compound, case, method, DOS within ~0.4 eV of E_F [states/eV per atom], near-E_F spin polarization [%], net spin magnetization integrated over the cell [μ_B], largest on-site spin moment [μ_B]
Rh, "point defect Mn_Rh, 1-in-27 replacement", BEEF-vdW, 1.414, 4.17, 0.953, 3.048